At the GGA-PBEsol level, BeCu3Te4 (space group P-43m) shows a bulk modulus of 64 GPa.